r2SCAN predicts that a recoiling Ge atom in SiGe (space group F-43m) (bonded to 4 Si, 144-atom cell at 0 K, kicked about 3° off [111], 68° from pointing at a bonded neighbour, on a line that passes 2.1 Å from the Si atom 4.1 Å ahead, one trajectory after a recoil of 13.1 eV) (remark: not checked against measurements) has a total formation energy of the relaxed residual defects of 7.09 eV.

PBEsol ΔSCF on r²SCAN+rVV10 geometries predicts that a surface N atom (bonded to 2 Al, and to S of the adsorbate; 0.4 Å above the adsorbate-free surface's top heavy atom) beside reacted SF6 (split into F3S (on N) and 3 × F (on Al)) on bare AlN(10-10) (coverage 1.08 per nm²) (remark: its lab check passed, but had no case like this; other products may be lower; less sure, as electrons probably drifted into a level that the hole pulls down) has a N 1s binding energy (referenced to the vacuum level of the adsorbate-free surface, calibrated to one measured line) of 405.21 eV and a N 1s binding energy shift relative to the substrate peak of 3.85 eV.

DD-RSH-CAM gives interstitial Ag in anatase TiO2 (space group I41/amd) a distance between Ag and its nearest neighbor O in the +3 charge state of 1.94 Å, a distance between Ag and its nearest neighbor O in the +2 charge state of 2.06 Å and a distance between Ag and its nearest neighbor O in the +1 charge state of 2.17 Å.

r²SCAN+rVV10 gives a gain peak (mostly the twist of NH2 bonded to two Si) in the infrared difference spectrum (after less before, reacting groups only, field normal to the surface, 20 cm-1 line width) of the step N-H* + MoCl5 → N-MoCl4* + HCl on β-Si3N4(0001) with 6.0 NH2 and 6.0 NH per nm² (1.5 nm² cell) (remark: not checked against measurements; the product may have lower forms) a ΔIIR gained per cell (equal-height single line) of 73 km/mol.

ωB97M-V//ωB97X-D3(BJ) gives gaseous CHBrI2 (name: bromodiiodomethane) an I 5p character of the excess-electron orbital in the relaxed anion of 48 %, a C 2p character of the excess-electron orbital in the relaxed anion of 28 %, a C 2s character of the excess-electron orbital in the relaxed anion of 12 %, a Br 4p character of the excess-electron orbital in the relaxed anion of 8 % and an rms radius of the added electron's orbital at the anion equilibrium geometry of 2.3 Å.

r2SCAN predicts that the v(O)–Sn(Si) center in alpha-quartz SiO2 (net spin 1 μB at charge +1 and 0 μB at charge 0) (remark: one charge is never the lowest (negative U); from an extrapolated curve; such values missed their lab check) has a relaxation energy in charge state +1, from the equilibrium geometry of charge state 0 of 1.77 eV.

PBEsol on r²SCAN+rVV10 geometries gives a shorted capacitor of wurtzite Al0.67Sc0.33N (0001) between Pt(111) electrodes (8 cation planes thick, ordered alloy with zigzag chains of the rarer cation, fcc Pt strained to fit the film, abrupt single-domain model, with 1/3 N removed and 1/3 O added for each outermost cation at its top interface, polarized away from the top interface) (remark: not checked against measurements; includes any change in the interface's reconstruction) an energy change from the stoichiometric interface (relative to N2 and O2 at 0 K, uncorrected) of -3.42 eV per N replaced.

r²SCAN+rVV10 gives an m-HfO2 (-111) slab in vacuum (P21/c, 5 cation layers) (with 1 HF taken up on each face per 44 Å² cell) (remark: not checked against measurements; sensitive to the arrangement of H) a layer-averaged bond length for cation layer 1 (layer 1 at the face with the higher vacuum level) of 2.115 Å, a layer-averaged bond length for cation layer 2 (layer 1 at the face with the higher vacuum level) of 2.124 Å, a layer-averaged bond length for cation layer 3 (layer 1 at the face with the higher vacuum level) of 2.123 Å, a layer-averaged bond length for cation layer 4 (layer 1 at the face with the higher vacuum level) of 2.126 Å and a layer-averaged bond length for cation layer 5 (layer 1 at the face with the higher vacuum level) of 2.119 Å.

HSE06-D3(BJ)//r²SCAN+rVV10 gives the reaction C3H8(g) → CH(CH3)2* + H* (dissociative adsorption) at two neighbouring atoms of a step's edge (bare Si and bare Si) on H-covered 4H-SiC(000-1) with bilayer steps, apart from the reacting sites (2.62 nm² cell) (remark: not checked against measurements; a structure isn't fully relaxed; its electronic state is in doubt) a pre-reaction adsorption energy, negative when bound of -0.39 eV and an E_rxn (product vs. separated reactants) of -2.66 eV.

r²SCAN+rVV10 predicts that a 3-layer stack of MoSi2N4 in AbBcBbA CaAbAaC AbBcBbA stacking (sites lettered from the bottom, anions in capitals) (remark: not checked against measurements) has a CBM weight on layer 2 from the bottom of 0.00 % and a CBM weight on layer 3 from the bottom of 50 %.

r²SCAN+rVV10 predicts that a loss peak (mostly the Ge-H stretch of GeH bonded to three Si) in the infrared difference spectrum (after less before, reacting groups only, field normal to the surface, 20 cm-1 line width) of the step H* + H* → H2(g) (at the two atoms of one dimer (Si-H and Ge-H)) on otherwise clean Si(001)-2×1 (2.4 nm² cell) (remark: not checked against measurements; this method's intensities are noisy on Si and Ge, and weak ones by twofold or more; the product may have lower forms) has a per-cell reduction in infrared intensity IIR, from peak height as a single-line equivalent of 18 km/mol.

HSE06+rVV10 on r²SCAN+rVV10 geometries gives single Sc atom on suspended single-layer 1T-PtSe2 with one V_Se in the top face (where it lands from above, in a periodic sheet of 47 atoms) a top filled electronic level, measured from the vacuum level on the side where the atom sits of -5.44 eV and an absolute LUMO level on the vacuum scale, atom side of -5.09 eV.